amorphous multicomponent oxide with In, Ga and Zn cations in a mole ratio of 2:1:1, In atom (bonded to 5 O; 3.45 Å from the defect) at an O vacancy holding two H (charge 0; as two H on metals; the missing O was bonded to 3 In; nearest metals In at 1.9 Å, In at 2.1 Å, In at 2.3 Å, In at 3.1 Å and Ga at 3.4 Å)
functional: r2SCAN meta-GGA
remark: such values missed their lab check, which had only other elements; a learned potential made the glass
nuclear quadrupole interaction constant C_Q(¹¹⁵In): -204 MHz
asymmetry parameter η of the electric field gradient tensor: 0.76

MoBr₃–Br bond-breaking step MoBr₄* → MoBr₃* + Br* on Si-terminated Mo₃Si(110) with 3.7 N(CH₃)₂ nm⁻² preadsorbed, slab area 1.35 × 10⁻¹⁴ cm² per cell
functional: rev-vdW-DF2
remark: this method missed its lab check on clean surfaces' barriers; the layer rearranges into a higher form than its reference, and a lower one may exist; the search may have missed a lower arrangement of the layer
reaction barrier measured from the adsorbed reactant: 0.23 eV
change in transition-state energy from the clean surface, with both energies relative to the gas: 1.41 eV

otherwise hydrogen-covered germanium (001)-(2×1) surface, reaction Si2Cl6(g) → Si2Cl5* + Cl* (dissociative adsorption) at the two atoms of one dimer (bare Ge and bare Ge), slab model with a 2.56 nm² lateral cell
functional: HSE06-D3(BJ)//r²SCAN+rVV10 with a ωB97M-V cluster correction
remark: r2SCAN+rVV10 missed its lab check on barriers; a barrierless path may exist
activation barrier from the adsorbed state: 0.52 eV
transition-state energy relative to the separated reactants: -0.20 eV
E_a,rev: 1.92 eV
overall activation energy, largest rise from any state to a later one: 0.52 eV

clean copper (100) surface, ordered monolayer of the phosphonic acid C11H26NO3P (R-PO(OH)2 → RPO3H* + ½ H2, R = 11-aminoundecyl), molecular coverage 5.26 nm⁻², 2 per periodic cell
functional: rev-vdW-DF2
remark: this kind of calculation missed its lab check; such changes were mostly too negative; a proton has passed between the heads, so the equation gives their average form
change in work function after coating (Δφ): -0.99 eV

NH₂ adsorption on GaAs(110) bearing Ga–OH and As–H terminations, one per top atom, coverage 0.74 per nm², reacted: NH3 (with H from the surface, unbound)
functional: HSE06-D3//r²SCAN+rVV10
remark: not checked against measurements; the surface is metastable, as it has a lower form; other products may be lower
reaction energy for chemisorption from the gas, with reaction at the surface (negative = exothermic): -2.26 eV

amorphous multicomponent oxide with In, Ga and Zn cations in a mole ratio of 4:1:1, O atom (bonded to 3 In and 1 Zn; 2.77 Å from the defect) at an O vacancy holding two H (charge +2; as one H on metal and a hydroxyl; the missing O was bonded to 3 In and 1 Zn; nearest metals In at 2.1 Å, In at 2.3 Å, Zn at 2.3 Å, In at 2.6 Å and Ga at 3.3 Å)
functional: r2SCAN meta-GGA
remark: not checked against measurements; a learned potential made the glass; without the cell's charged background, about 0.2 eV higher per unit of positive charge; with the core hole its sign may differ
initial-state oxygen 1s core-electron binding energy minus its mean value in the film without defects: 0.53 eV
O 1s binding energy shift in the initial-state approximation, relative to the same atom without the defect: 0.19 eV

NiAl [Pm-3m], Si-O pair (Si on Al's site and O off-centre on a vacant Ni site), CsCl type structure, 108-site supercell
functional: r2SCAN meta-GGA
Si–O distance in the lowest-energy configuration found: 3.79 Å

Mo GB diffusion, Σ5 (001) twist boundary in fcc Rh
functional: RPBE
remark: the same calculation in r2SCAN missed its lab check
vacancy-mediated migration barrier of substitutional Mo on Rh sites along [310], as an Mo–vacancy pair: 0.80 eV
vacancy-mediated migration barrier of substitutional Mo on Rh sites along [-130], as an Mo–vacancy pair: 0.84 eV
energy barrier for Mo interstitial or interstitialcy migration along [310]: 0.77 eV
energy barrier for Mo interstitial or interstitialcy migration along [-130]: 0.77 eV

bare Co(0001), surface Co atom (bonded to 9 Co, and to Cl of the adsorbate; 0.1 Å above the adsorbate-free surface's top heavy atom; one of 4 alike) beside reacted WOCl4 (split into Cl3OW (on Co) and Cl (on Co)), coverage 1.19 per nm²
functional: RPBE ΔSCF on r²SCAN+rVV10 geometries
remark: its lab check passed, but had no case like this; other products may be lower; about the mean of a spin-split line
ΔBE(Co 2p3/2) vs. the substrate peak: -0.19 eV

the reaction Ru(CH2CHCHCH2)(CO)3* → Ru(CH2CHCHCH2)(CO)2* + CO* on Ru(0001) precovered with 7.5 CO per nm², 1.59 nm² cell
functional: rev-vdW-DF2
remark: the saddle has no imaginary mode on a rigid slab
transition-state Ru–C bond length for the bond being broken: 2.51 Å
total net Bader charge of the adsorbed species in the TS geometry: -0.94 e
zero-point energy correction to the forward activation energy: -0.01 eV

bare monoclinic HfO2(001), F atom (bonded to C, and to Hf of the surface; F-C 1.48 Å, F-surface Hf 2.35 Å) of intact adsorbed hexafluorobutadiene, coverage 0.95 per nm²
functional: r²SCAN ΔSCF on r²SCAN+rVV10 geometries
remark: its lab check passed, but had no case like this; the surface is metastable, as it has a lower form; at best metastable, as a reacted form is lower; a bond of the surface opens
F 1s BE (vs. E_vac of the adsorbate-free surface, one-point calibration to experiment): 692.45 eV

amorphous In-Ga oxide (In:Ga = 2:1), In atom (with a share of the trapped electrons; neighbours O at 2.09, 2.13, 2.24 and 2.31 Å; nearest metal Ga at 2.95 Å; 2.21 Å from the defect) at an O vacancy holding one H (charge -1; as H on metal; the missing O was bonded to 4 In; nearest metals In at 2.1 Å, In at 2.2 Å, In at 2.3 Å, In at 2.4 Å and Ga at 2.7 Å)
functional: HSE06 on r²SCAN geometries
remark: such values missed their lab check, which had only other elements; a learned potential made the glass; it may ionize in a larger cell; metals trap two of the electrons, and in HSE06 such forms are almost never as stable as charge +1
nuclear quadrupole interaction constant C_Q(¹¹⁵In): 103 MHz
asymmetry parameter η of the electric field gradient tensor: 0.79

bimolecular oxidative-addition reaction between Pt(CH₃)₂(CO)(g) and CH₃CH₂I(g) producing Pt(C₂H₅)(CH₃)₂I(CO)(g)
functional: transition-state theory with Eckart tunneling on ωB97M-V//ωB97X-D3(BJ)
remark: this method missed its lab check on rates; may be far slower at low pressure; backside and radical paths weren't searched
log₁₀ of the rate coefficient in cm³ molecule⁻¹ s⁻¹ at 100 °C in the high-pressure limit: -21.0
log₁₀ of the rate coefficient in cm³ molecule⁻¹ s⁻¹ at 200 °C in the high-pressure limit: -19.8
log₁₀ of the rate coefficient in cm³ molecule⁻¹ s⁻¹ at 300 °C in the high-pressure limit: -19.0
log₁₀ of the rate coefficient in cm³ molecule⁻¹ s⁻¹ at 400 °C in the high-pressure limit: -18.4

a-InGaO (In:Ga = 3:1), O atom (bonded to 1 In and 2 Ga; 2.93 Å from the defect) at interstitial H (charge +1; as a hydroxyl; nearest metals Ga at 2.5 Å, In at 2.5 Å, Ga at 2.7 Å, In at 2.7 Å and Ga at 3.0 Å)
functional: r2SCAN meta-GGA
remark: such values missed their lab check; a learned potential made the glass; includes a lasting rearrangement of the glass
C_Q(¹⁷O): 4.17 MHz
asymmetry parameter η of the electric field gradient tensor: 0.56

ferroelectric LiTaO₃, Gd_Ta center
functional: HSE06 hybrid DFT
remark: the host's gap is unsure; 4f levels left out
trap level E_t − E_v (3+/2+): 0.90 eV
trap depth E_c − E_t (3+/2+): 4.53 eV
trap level E_t − E_v (2+/2-): 1.36 eV
trap depth E_c − E_t (2+/2-): 4.07 eV

amorphous In-Zn oxide (In:Zn = 5:1), O atom (bonded to 4 In at 2.14 to 2.39 Å), defect-free, quenched sample 6
functional: r²SCAN with semicore states
remark: such values missed their lab check; a learned potential made the glass
C_Q(¹⁷O): 2.12 MHz